formula & symmetry & method & result \\
\hline
Tl$_{12}$O$_{5}$Se & C2/m, No. 12 & r2SCAN+rVV10 & Bader volume averaged over Tl sites 28.3 Å^3; Bader volume averaged over O sites 13.2 Å^3; Bader volume averaged over Se sites 28.1 Å^3 \\
Sr$_{2}$Au$_{15}$In$_{2}$ & R-3m, No. 166 & r2SCAN meta-GGA & Bader volume averaged over Sr sites 18.6 Å^3; Bader volume averaged over Au sites 20.7 Å^3; Bader volume averaged over In sites 19.8 Å^3 \\
Rb$_{2}$Zn$_{2}$SnTe$_{4}$ & C2/m, No. 12 & r2SCAN+rVV10 & Bader volume averaged over Rb sites 30.0 Å^3; Bader volume averaged over Zn sites 16.6 Å^3; Bader volume averaged over Sn sites 24.9 Å^3; Bader volume averaged over Te sites 45.6 Å^3 \\
InGa$_{3}$ & P6$_{3}$/mmc, No. 194 & r2SCAN meta-GGA & Bader volume averaged over In sites 22.4 Å^3; Bader volume averaged over Ga sites 19.6 Å^3 \\
SrZn3Ge2 & C2/m & r2SCAN meta-GGA & Bader volume averaged over Sr sites 19.6 Å^3; Bader volume averaged over Zn sites 16.0 Å^3; Bader volume averaged over Ge sites 25.5 Å^3 \\
W$_{2}$Rh$_{3}$Ir$_{3}$ & Amm2, No. 38 & r2SCAN meta-GGA & Bader volume averaged over W sites 12.5 Å^3; Bader volume averaged over Rh sites 14.0 Å^3; Bader volume averaged over Ir sites 15.7 Å^3 \\
Hf$_{3}$MoB$_{4}$ & Pm, No. 6 & r2SCAN meta-GGA & Bader volume averaged over Hf sites 12.9 Å^3; Bader volume averaged over Mo sites 15.6 Å^3; Bader volume averaged over B sites 10.7 Å^3 \\
NaSr$_{3}$PtO$_{6}$ & R-3c, No. 167 & r2SCAN meta-GGA & Bader volume averaged over Na sites 8.0 Å^3; Bader volume averaged over Sr sites 16.3 Å^3; Bader volume averaged over Pt sites 11.5 Å^3; Bader volume averaged over O sites 14.3 Å^3 \\
YPd$_{5}$Ge & P4/mmm, No. 123 & r2SCAN meta-GGA & Bader volume averaged over Y sites 13.2 Å^3; Bader volume averaged over Pd sites 18.3 Å^3; Bader volume averaged over Ge sites 12.8 Å^3 \\
RbNpI$_{2}$Br$_{6}$ & P-1, No. 2 & r2SCAN+rVV10 & Bader volume averaged over Rb sites 30.7 Å^3; Bader volume averaged over Np sites 18.4 Å^3; Bader volume averaged over I sites 45.6 Å^3; Bader volume averaged over Br sites 38.4 Å^3 \\
K3TbSi3O8(OH)2 & Pnma & r2SCAN meta-GGA & Bader volume averaged over K sites 20.2 Å^3; Bader volume averaged over Tb sites 14.0 Å^3; Bader volume averaged over H sites 1.5 Å^3; Bader volume averaged over Si sites 2.8 Å^3; Bader volume averaged over O sites 17.7 Å^3 \\
Y$_{4}$CoAl & F-43m, No. 216 & r2SCAN meta-GGA & Bader volume averaged over Y sites 20.8 Å^3; Bader volume averaged over Co sites 30.9 Å^3; Bader volume averaged over Al sites 32.5 Å^3 \\
Sr$_{3}$ScHf$_{2}$As$_{6}$ & C2/m, No. 12 & r2SCAN+rVV10 & Bader volume averaged over Sr sites 18.9 Å^3; Bader volume averaged over Sc sites 11.5 Å^3; Bader volume averaged over Hf sites 14.6 Å^3; Bader volume averaged over As sites 32.9 Å^3 \\
Sn$_{4}$Sb$_{3}$Se & Cmmm, No. 65 & r2SCAN+rVV10 & Bader volume averaged over Sn sites 24.8 Å^3; Bader volume averaged over Sb sites 31.4 Å^3; Bader volume averaged over Se sites 29.5 Å^3 \\
K2Hg2NiBr8 & P-1 & r2SCAN+U+rVV10 & Bader volume averaged over K sites 21.6 Å^3; Bader volume averaged over Hg sites 24.0 Å^3; Bader volume averaged over Ni sites 13.1 Å^3; Bader volume averaged over Br sites 35.6 Å^3 \\
Fr$_{2}$Al$_{2}$Sb$_{3}$ & C2/m, No. 12 & r2SCAN+rVV10 & Bader volume averaged over Fr sites 44.0 Å^3; Bader volume averaged over Al sites 12.4 Å^3; Bader volume averaged over Sb sites 49.2 Å^3 \\
Tm$_{2}$Re$_{3}$Si$_{5}$ & P4/mnc, No. 128 & r2SCAN meta-GGA & Bader volume averaged over Tm sites 14.6 Å^3; Bader volume averaged over Re sites 19.4 Å^3; Bader volume averaged over Si sites 14.9 Å^3 \\
TaMo$_{6}$ & R-3, No. 148 & r2SCAN meta-GGA & Bader volume averaged over Ta sites 15.2 Å^3; Bader volume averaged over Mo sites 16.0 Å^3 \\
ScZrPd$_{14}$ & P4/mmm, No. 123 & r2SCAN meta-GGA & Bader volume averaged over Sc sites 9.7 Å^3; Bader volume averaged over Zr sites 12.1 Å^3; Bader volume averaged over Pd sites 16.1 Å^3 \\
Y$_{2}$Mg$_{2}$Ge$_{3}$ & C2/m, No. 12 & r2SCAN meta-GGA & Bader volume averaged over Y sites 17.1 Å^3; Bader volume averaged over Mg sites 6.9 Å^3; Bader volume averaged over Ge sites 37.6 Å^3 \\
SrNi$_{4}$P$_{2}$ & Cmmm, No. 65 & r2SCAN meta-GGA & Bader volume averaged over Sr sites 17.9 Å^3; Bader volume averaged over Ni sites 12.0 Å^3; Bader volume averaged over P sites 19.2 Å^3 \\
LaAcBiN & P4/nmm & r2SCAN+rVV10 & Bader volume averaged over La sites 21.1 Å^3; Bader volume averaged over Ac sites 28.6 Å^3; Bader volume averaged over Bi sites 50.1 Å^3; Bader volume averaged over N sites 16.2 Å^3 \\
Sc$_{3}$AgO & I4/mcm, No. 140 & r2SCAN meta-GGA & Bader volume averaged over Sc sites 12.2 Å^3; Bader volume averaged over Ag sites 35.6 Å^3; Bader volume averaged over O sites 12.3 Å^3 \\
layered lithium cobaltate & R-3m & r2SCAN+U & Bader volume averaged over Li sites 2.8 Å^3; Bader volume averaged over Co sites 7.0 Å^3; Bader volume averaged over O sites 11.0 Å^3 \\
Ni$_{5}$B$_{2}$ & C2/c, No. 15 & r2SCAN meta-GGA & Bader volume averaged over Ni sites 9.9 Å^3; Bader volume averaged over B sites 7.0 Å^3 \\
LiCo$_{6}$P$_{4}$ & P-6m2, No. 187 & r2SCAN meta-GGA & Bader volume averaged over Li sites 3.2 Å^3; Bader volume averaged over Co sites 10.1 Å^3; Bader volume averaged over P sites 14.1 Å^3 \\
Y$_{4}$ZnN$_{3}$ & P6$_{3}$/mmc, No. 194 & r2SCAN meta-GGA & Bader volume averaged over Y sites 14.5 Å^3; Bader volume averaged over Zn sites 30.5 Å^3; Bader volume averaged over N sites 16.3 Å^3 \\
C11H8N2S & P21 & r2SCAN+rVV10 & Bader volume averaged over C sites 10.9 Å^3; Bader volume averaged over H sites 6.4 Å^3; Bader volume averaged over N sites 12.9 Å^3; Bader volume averaged over S sites 26.2 Å^3 \\
PbC2O4·2H2O & Pnma & r2SCAN+rVV10 & Bader volume averaged over Pb sites 20.7 Å^3; Bader volume averaged over H sites 2.3 Å^3; Bader volume averaged over C sites 4.6 Å^3; Bader volume averaged over O sites 16.0 Å^3 \\
LiTl$_{2}$Np$_{3}$O$_{12}$ & R-3m, No. 166 & r2SCAN meta-GGA & Bader volume averaged over Li sites 2.9 Å^3; Bader volume averaged over Tl sites 35.5 Å^3; Bader volume averaged over Np sites 13.3 Å^3; Bader volume averaged over O sites 15.8 Å^3 \\
Ag$_{8}$Ga$_{2}$Al & C2/m, No. 12 & r2SCAN meta-GGA & Bader volume averaged over Ag sites 17.7 Å^3; Bader volume averaged over Ga sites 15.6 Å^3; Bader volume averaged over Al sites 11.9 Å^3 \\
ZnGa$_{8}$Al$_{6}$ & P-3, No. 147 & r2SCAN meta-GGA & Bader volume averaged over Zn sites 22.1 Å^3; Bader volume averaged over Ga sites 21.7 Å^3; Bader volume averaged over Al sites 12.4 Å^3 \\